When an O atom (bonded to 1 In and 2 Ga; 3.09 Å from the defect) at an O vacancy with one H 2.9 Å away (charge -1; as H on metal; the missing O was bonded to 4 Ga; the metals nearest to the vacant site are Ga at 1.4 Å, Ga at 1.5 Å, Ga at 2.4 Å, Ga at 3.5 Å and Ga at 3.8 Å) in In-Ga-O in the amorphous phase (In:Ga at. ratio 1:5) is calculated with HSE06 on r2SCAN geometries (remark: such values missed their lab check; a learned potential made the glass; metals trap two of the electrons, and in HSE06 such forms are almost never as stable as charge +1), the ¹⁷O quadrupolar coupling constant C_Q is 6.50 MHz. When an O atom (bonded to 3 In and 1 Zn; 3.13 Å from the defect) at an O vacancy with one H 2.2 Å away (charge -1; as H on metal; the missing O was bonded to 1 In, 1 Ga and 1 Zn; the metals nearest to the vacant site are In at 1.6 Å, Ga at 1.7 Å, Zn at 2.5 Å, Zn at 2.7 Å and Ga at 3.7 Å) in InGaZnO4 with an amorphous structure is calculated with DFT (r2SCAN) (remark: such values missed their lab check; a learned potential made the glass; metals trap two of the electrons, and in HSE06 such forms are almost never as stable as charge +1; the sign means little, as η is near 1), the ¹⁷O quadrupolar coupling constant C_Q is -2.58 MHz and the asymmetry parameter η of the electric field gradient tensor is 1. We ran LAK on r2SCAN geometries on an O atom (bonded to 2 In and 1 Zn; 1.97 Å from the defect) at interstitial H (charge +1; as a hydroxyl; nearest metals Ga at 2.4 Å, In at 2.6 Å, In at 2.7 Å, Zn at 2.8 Å and In at 3.0 Å) in In-Ga-Zn oxide (amorphous, 3:1:1 metal atomic ratio) (remark: such values missed their lab check; a learned potential made the glass; the sign means little, as η is near 1) and found that its ¹⁷O quadrupolar coupling constant C_Q is -3.77 MHz. We ran LAK on r2SCAN geometries on an O atom (bonded to 4 Ga at 1.83 to 2.03 Å) in Ga2O3 with an amorphous structure (defect-free, quenched sample 6) (remark: such values missed their lab check; a learned potential made the glass) and found that its ¹⁷O quadrupolar coupling constant C_Q is -1.93 MHz. We ran LAK on r2SCAN geometries on an O atom (bonded to 1 In, 1 Ga and 1 Zn at 1.82 to 2.11 Å) in In-Ga-Zn oxide (amorphous, 1:2:1 metal atomic ratio) (defect-free, quenched sample 8) (remark: such values missed their lab check; a learned potential made the glass) and found that its ¹⁷O quadrupolar coupling constant C_Q is 3.98 MHz. When an O atom (bonded to 3 Ga; 2.69 Å from the defect) at an O vacancy (charge +2; the missing O was bonded to 3 Ga; nearest metals Ga at 2.1 Å, Ga at 2.1 Å, Ga at 2.6 Å, Ga at 2.8 Å and Zn at 2.9 Å) in amorphous Ga-Zn oxide (Ga:Zn = 2:1) is calculated with HSE06 on r2SCAN geometries (remark: such values missed their lab check; a learned potential made the glass), the ¹⁷O quadrupolar coupling constant C_Q is 6.49 MHz. We ran DFT (r2SCAN) on an O atom (neighbours Ga at 1.80 Å (which has 4 O), Ga at 1.82 Å (5 O), Zn at 2.09 Å (5 O); 3.04 Å from the defect) at an O vacancy (charge +2; the missing O was bonded to 3 Ga; nearest metals Ga at 2.6 Å, Ga at 2.7 Å, Ga at 2.8 Å, Ga at 3.0 Å and Ga at 3.4 Å) in amorphous Ga-Zn oxide (Ga:Zn = 5:1) (remark: such values missed their lab check; a learned potential made the glass) and found that its ¹⁷O quadrupolar coupling constant C_Q is 4.93 MHz and its asymmetry parameter η of the electric field gradient tensor is 0.86. When an O atom (bonded to 1 In, 1 Ga and 1 Zn; 2.13 Å from the defect) at an O vacancy holding two H (charge +2; as one H on metal and a hydroxyl; the missing O was bonded to 2 In and 1 Ga; nearest metals Ga at 1.8 Å, In at 2.1 Å, In at 2.5 Å, Ga at 2.9 Å and Zn at 3.1 Å) in In-Ga-Zn oxide (amorphous, 2:3:1 metal atomic ratio) is calculated with DFT (r2SCAN) (remark: such values missed their lab check; a learned potential made the glass), the ¹⁷O quadrupolar coupling constant C_Q is -4.96 MHz and the asymmetry parameter η of the electric field gradient tensor is 0.65. We ran LAK on r2SCAN geometries on an O atom (bonded to 3 In and 1 Zn; 3.44 Å from the defect) at interstitial H (charge -1; as H on metal; nearest metals Zn at 1.6 Å, Zn at 1.8 Å, Zn at 2.5 Å, In at 2.9 Å and Zn at 3.3 Å) in amorphous In-Zn oxide (In:Zn = 1:2) (remark: such values missed their lab check; a learned potential made the glass; usually not the lowest form at this charge) and found that its ¹⁷O quadrupolar coupling constant C_Q is 1.43 MHz. When an O atom (bonded to 1 In, 1 Ga and 1 Zn; 2.65 Å from the defect) at an O vacancy holding one H (charge -1; as H on metal; the missing O was bonded to 1 In, 1 Ga and 1 Zn; nearest metals Ga at 1.8 Å, Zn at 1.9 Å, Zn at 2.5 Å, In at 2.7 Å and Ga at 3.6 Å) in In-Ga-Zn oxide (amorphous, 2:1:2 metal atomic ratio) is calculated with LAK on r2SCAN geometries (remark: such values missed their lab check; a learned potential made the glass; it may ionize in a larger cell; metals trap two of the electrons, and in HSE06 such forms are almost never as stable as charge +1), the ¹⁷O quadrupolar coupling constant C_Q is 5.00 MHz. We ran HSE06 on r2SCAN geometries on an O atom (bonded to 1 In and 3 Zn; 2.84 Å from the defect) at interstitial H (charge +1; as a hydroxyl; nearest metals Zn at 2.4 Å, In at 2.6 Å, In at 2.7 Å, In at 2.7 Å and Zn at 3.0 Å) in amorphous In-Zn oxide (In:Zn = 2:1) (remark: such values missed their lab check; a learned potential made the glass; includes a lasting rearrangement of the glass) and found that its ¹⁷O quadrupolar coupling constant C_Q is 4.84 MHz. When an O atom (bonded to 2 Ga and 1 Zn; 3.07 Å from the defect) at an O vacancy holding one H (charge +1; as H on metal; the missing O was bonded to 2 Ga and 1 Zn; nearest metals Ga at 1.8 Å, Ga at 2.7 Å, Zn at 3.0 Å, Zn at 3.5 Å and Ga at 3.6 Å) in Ga-Zn-O in the amorphous phase (Ga:Zn at. ratio 1:1) is calculated with HSE06 on r2SCAN geometries (remark: such values missed their lab check; a learned potential made the glass), the ¹⁷O quadrupolar coupling constant C_Q is 5.64 MHz. We ran r2SCAN with semicore states on an O atom (bonded to 1 In, 1 Ga and 2 Zn at 1.90 to 2.14 Å) in In-Ga-Zn oxide (amorphous, 4:1:1 metal atomic ratio) (defect-free, quenched sample 7) (remark: such values missed their lab check; a learned potential made the glass) and found that its ¹⁷O quadrupolar coupling constant C_Q is 2.94 MHz. We ran LAK on r2SCAN geometries on an O atom (bonded to 3 In and 1 Ga; 2.85 Å from the defect) at an O vacancy holding two H (charge 0; as two H on metals; the missing O was bonded to 3 Ga; nearest metals Ga at 1.6 Å, Ga at 2.1 Å, Ga at 2.4 Å, In at 3.3 Å and Ga at 3.4 Å) in In-Ga-O in the amorphous phase (In:Ga at. ratio 1:1) (remark: such values missed their lab check; a learned potential made the glass; includes a lasting rearrangement of the glass) and found that its ¹⁷O quadrupolar coupling constant C_Q is 2.64 MHz. When an O atom (bonded to 2 Ga and 1 Zn at 1.83 to 2.36 Å) in In-Ga-Zn oxide (amorphous, 1:3:6 metal atomic ratio) (defect-free, quenched sample 5) is calculated with LAK on r2SCAN geometries (remark: such values missed their lab check; a learned potential made the glass), the ¹⁷O quadrupolar coupling constant C_Q is 5.81 MHz. When an O atom (bonded to 4 Zn; to 5 Zn without the defect; 2.86 Å from the defect) at an O vacancy holding one H (charge +1; as H on metal; the missing O was bonded to 1 Ga and 3 Zn; nearest metals Ga at 1.9 Å, Zn at 2.0 Å, Zn at 2.5 Å, Zn at 2.6 Å and Zn at 3.5 Å) in Ga-Zn-O in the amorphous phase (Ga:Zn at. ratio 1:2) is calculated with LAK on r2SCAN geometries (remark: such values missed their lab check; a learned potential made the glass), the ¹⁷O quadrupolar coupling constant C_Q is 2.30 MHz. We ran LAK on r2SCAN geometries on an O atom (bonded to 2 Ga and 1 Zn; 2.59 Å from the defect) at an O vacancy (charge 0; the missing O was bonded to 3 Ga and 1 Zn; nearest metals Ga at 1.4 Å, Ga at 1.8 Å, Ga at 2.4 Å, Zn at 2.5 Å and Ga at 3.7 Å) in In-Ga-Zn oxide (amorphous, 1:4:1 metal atomic ratio) (remark: such values missed their lab check; a learned potential made the glass) and found that its ¹⁷O quadrupolar coupling constant C_Q is 5.64 MHz. We ran DFT (r2SCAN) on an O atom (neighbours Ga at 1.88 Å (which has 5 O), In at 2.03 Å (4 O), In at 2.28 Å (6 O), In at 2.31 Å (6 O); 3.87 Å from the defect) at an O vacancy (charge +2; the missing O was bonded to 2 In and 1 Ga; nearest metals Ga at 2.0 Å, In at 2.0 Å, In at 2.5 Å, In at 3.4 Å and In at 3.4 Å) in In-Ga-O in the amorphous phase (In:Ga at. ratio 2:1) (remark: such values missed their lab check; a learned potential made the glass) and found that its ¹⁷O quadrupolar coupling constant C_Q is -3.09 MHz and its asymmetry parameter η of the electric field gradient tensor is 0.44. We ran HSE06 on r2SCAN geometries on an O atom (bonded to 3 In and 1 Zn; 2.49 Å from the defect) at an O vacancy holding one H (charge -1; as H on metal; the missing O was bonded to 4 In; nearest metals In at 1.7 Å, In at 1.8 Å, In at 2.2 Å, In at 2.4 Å and Zn at 3.2 Å) in amorphous In-Ga-Zn oxide (In:Ga:Zn = 5:1:3) (remark: such values missed their lab check; a learned potential made the glass; it may ionize in a larger cell; metals trap two of the electrons, and in HSE06 such forms are almost never as stable as charge +1) and found that its ¹⁷O quadrupolar coupling constant C_Q is 2.05 MHz. When an O atom (bonded to 1 In and 3 Zn at 1.90 to 2.20 Å) in In-Ga-Zn oxide (amorphous, 2:1:3 metal atomic ratio) (defect-free, quenched sample 3) is calculated with LAK on r2SCAN geometries (remark: such values missed their lab check; a learned potential made the glass), the ¹⁷O quadrupolar coupling constant C_Q is -1.84 MHz. We ran LAK on r2SCAN geometries on an O atom (bonded to 1 In and 2 Ga at 1.84 to 2.15 Å) in In-Ga-Zn oxide (amorphous, 1:3:2 metal atomic ratio) (defect-free, quenched sample 6) (remark: such values missed their lab check; a learned potential made the glass) and found that its ¹⁷O quadrupolar coupling constant C_Q is 5.08 MHz. We ran HSE06 on r2SCAN geometries on an O atom (bonded to 1 In, 1 Ga and 1 Zn; 3.30 Å from the defect) at an O vacancy (charge 0; the missing O was bonded to 1 In, 1 Ga and 1 Zn; nearest metals In at 1.8 Å, Ga at 2.5 Å, Zn at 2.6 Å, Zn at 2.7 Å and In at 3.3 Å) in In-Ga-Zn oxide (amorphous, 3:2:1 metal atomic ratio) (remark: such values missed their lab check; a learned potential made the glass; it may ionize in a larger cell) and found that its ¹⁷O quadrupolar coupling constant C_Q is 4.67 MHz. When an O atom (bonded to 4 In; 3.71 Å from the defect) at interstitial H (charge +1; as a hydroxyl; nearest metals In at 2.6 Å, In at 2.6 Å, In at 2.6 Å, In at 2.8 Å and In at 3.2 Å) in amorphous In-Ga oxide (In:Ga = 3:1) is calculated with LAK on r2SCAN geometries (remark: such values missed their lab check; a learned potential made the glass; includes a lasting rearrangement of the glass), the ¹⁷O quadrupolar coupling constant C_Q is -1.22 MHz. When an O atom (bonded to 2 In and 2 Zn at 1.93 to 2.52 Å) in amorphous In-Ga-Zn oxide (In:Ga:Zn = 1:1:4) (defect-free, quenched sample 6) is calculated with LAK on r2SCAN geometries (remark: such values missed their lab check; a learned potential made the glass), the ¹⁷O quadrupolar coupling constant C_Q is 2.01 MHz.